Computed values

Sn3RuCo2 (Pmma) | r²SCAN | formation energy from the elements 0.02 eV atom⁻¹
Li4MnW3O12 (P1) | r²SCAN+U | formation energy from the elements -2.27 eV atom⁻¹
GaZnAgTe3 (I-42d) | r²SCAN+rVV10 | formation energy from the elements -0.37 eV atom⁻¹
AlNi2Gd (P63/mmc) | r²SCAN | formation energy from the elements -0.52 eV atom⁻¹
IrMo3 (Pm-3n) | r²SCAN | formation energy from the elements -0.10 eV atom⁻¹
BaSr7Nb16O32 (Cm) | r²SCANh | formation energy from the elements -2.90 eV atom⁻¹
Ag8LaTe6 (R-3) | r²SCAN+rVV10 | formation energy from the elements -0.35 eV atom⁻¹
TiNbSbO6 (P1) | r²SCAN | formation energy from the elements -2.60 eV atom⁻¹
RuMnCaGe2 (I-4m2) | r²SCAN | formation energy from the elements -0.53 eV atom⁻¹
Mn2Pd3 (Cmmm) | r²SCAN | formation energy from the elements -0.48 eV atom⁻¹
Yb3AlO (Pm-3m) | r²SCAN | formation energy from the elements -1.49 eV atom⁻¹
PbZr4N3 (P63/mmc) | r²SCAN | formation energy from the elements -1.52 eV atom⁻¹